Calculated properties

| compound | system | theory | remark | result |
|---|---|---|---|---|
| amorphous Ga-Zn mixed oxide with a molar Ga-to-Zn ratio of 2:1 | Ga atom (bonded to 4 O; 2.68 Å from the defect) at interstitial H (charge +1; as a hydroxyl; nearest metals Ga at 2.4 Å, Zn at 2.5 Å, Zn at 2.6 Å, Ga at 2.7 Å and Ga at 3.0 Å) | DFT (r2SCAN) | such values missed their lab check; a learned potential made the glass; includes a lasting rearrangement of the glass | nuclear quadrupole coupling constant C_Q of ⁷¹Ga 19.2 MHz; ηQ 0.08 |
| amorphous In-Ga-Zn-O (In:Ga:Zn = 1:3:2) | Ga atom (bonded to 4 O; 3.29 Å from the defect) at interstitial H (charge -1; as H on metal; nearest metals Ga at 1.6 Å, Zn at 1.8 Å, Ga at 3.1 Å, In at 3.2 Å and Ga at 3.3 Å) | HSE06 on r²SCAN geometries | such values missed their lab check; a learned potential made the glass; usually not the lowest form at this charge | nuclear quadrupole coupling constant C_Q of ⁷¹Ga 13.0 MHz |
| amorphous Ga2O3 | Ga atom (bonded to 5 O; 3.23 Å from the defect) at an O vacancy with one H 3.0 Å away (charge -1; as H on metal; the missing O was bonded to 3 Ga; the metals nearest to the vacant site are Ga at 1.0 Å, Ga at 1.8 Å, Ga at 2.5 Å, Ga at 3.0 Å and Ga at 3.2 Å) | DFT (r2SCAN) | such values missed their lab check; a learned potential made the glass; metals trap two of the electrons; includes a lasting rearrangement of the glass | nuclear quadrupole coupling constant C_Q of ⁷¹Ga -12.6 MHz; ηQ 0.54 |
| amorphous In-Ga mixed oxide with a molar In-to-Ga ratio of 1:5 | Ga atom (neighbours O at 1.82, 1.84 and 1.88 Å; H at 1.59 Å; nearest metal Ga at 2.87 Å; 1.59 Å from the defect) at an O vacancy holding two H (charge +2; as one H on metal and a hydroxyl; the missing O was bonded to 3 Ga; nearest metals Ga at 1.8 Å, Ga at 2.1 Å, Ga at 2.1 Å, Ga at 3.1 Å and Ga at 3.6 Å) | DFT (r2SCAN) | such values missed their lab check; a learned potential made the glass | nuclear quadrupole coupling constant C_Q of ⁷¹Ga 17.6 MHz; ηQ 0.59 |
| amorphous Ga-Zn mixed oxide with a molar Ga-to-Zn ratio of 5:1 | Ga atom (bonded to 5 O; 3.36 Å from the defect) at an O vacancy (charge +2; the missing O was bonded to 3 Ga; nearest metals Ga at 1.7 Å, Ga at 2.4 Å, Ga at 2.7 Å, Ga at 2.9 Å and Ga at 3.2 Å) | LAK on r²SCAN geometries | such values missed their lab check; a learned potential made the glass | nuclear quadrupole coupling constant C_Q of ⁷¹Ga 21.6 MHz |
| amorphous Ga-Zn mixed oxide with a molar Ga-to-Zn ratio of 1:2 | Ga atom (bonded to 4 O; 1.92 Å from the defect) at an O vacancy (charge +2; the missing O was bonded to 1 Ga and 2 Zn; nearest metals Ga at 1.9 Å, Zn at 2.6 Å, Zn at 3.0 Å, Ga at 3.0 Å and Zn at 3.6 Å) | DFT (r2SCAN) | such values missed their lab check; a learned potential made the glass | nuclear quadrupole coupling constant C_Q of ⁷¹Ga 25.1 MHz; ηQ 0.42 |
| amorphous In-Ga mixed oxide with a molar In-to-Ga ratio of 1:2 | Ga atom (bonded to 4 O; 3.62 Å from the defect) at an O vacancy (charge +2; the missing O was bonded to 3 Ga; nearest metals Ga at 1.9 Å, Ga at 2.2 Å, Ga at 2.6 Å, In at 2.8 Å and Ga at 3.1 Å) | LAK on r²SCAN geometries | such values missed their lab check; a learned potential made the glass; includes a lasting rearrangement of the glass | nuclear quadrupole coupling constant C_Q of ⁷¹Ga 12.6 MHz |
| amorphous In-Ga-Zn-O (In:Ga:Zn = 1:2:1) | Ga atom (bonded to 4 O; 3.21 Å from the defect) at interstitial H (charge -1; as H on metal; nearest metals Zn at 1.6 Å, Ga at 1.9 Å, Ga at 3.0 Å, Ga at 3.1 Å and Ga at 3.2 Å) | HSE06 on r²SCAN geometries | such values missed their lab check; a learned potential made the glass; usually not the lowest form at this charge | nuclear quadrupole coupling constant C_Q of ⁷¹Ga -10.4 MHz |
| amorphous In-Ga-Zn-O (In:Ga:Zn = 1:4:1) | Ga atom (with a share of the trapped electrons; neighbours O at 1.83, 1.90 and 1.91 Å; nearest metal In at 2.64 Å; 1.48 Å from the defect) at an O vacancy (charge 0; the missing O was bonded to 1 In, 1 Ga and 1 Zn; nearest metals Ga at 1.5 Å, In at 1.8 Å, Zn at 2.5 Å, Ga at 3.3 Å and Ga at 3.5 Å) | HSE06 on r²SCAN geometries | such values missed their lab check; a learned potential made the glass | nuclear quadrupole coupling constant C_Q of ⁷¹Ga -17.1 MHz; ηQ 0.51 |
| amorphous In-Ga-Zn-O (In:Ga:Zn = 2:3:1) | Ga atom (with a share of the trapped electrons; neighbours O at 1.85, 1.87 and 2.06 Å; nearest metal Ga at 2.47 Å; 1.79 Å from the defect) at an O vacancy holding one H (charge -1; as H on metal; the missing O was bonded to 1 In, 2 Ga and 1 Zn; nearest metals Ga at 1.6 Å, Ga at 1.8 Å, Zn at 2.5 Å, In at 2.8 Å and Ga at 3.3 Å) | DFT (r2SCAN) | such values missed their lab check; a learned potential made the glass; metals trap two of the electrons, and in HSE06 such forms are almost never as stable as charge +1 | nuclear quadrupole coupling constant C_Q of ⁷¹Ga 35.0 MHz; ηQ 0.55 |
| amorphous Ga-Zn mixed oxide with a molar Ga-to-Zn ratio of 1:1 | Ga atom (bonded to 4 O and 1 H; to 4 O without the defect; 1.77 Å from the defect) at interstitial H (charge -1; as H on metal; nearest metals Zn at 1.6 Å, Ga at 1.8 Å, Zn at 2.4 Å, Ga at 3.0 Å and Zn at 3.1 Å) | DFT (r2SCAN) | such values missed their lab check; a learned potential made the glass; usually not the lowest form at this charge | nuclear quadrupole coupling constant C_Q of ⁷¹Ga 8.8 MHz; ηQ 0.19 |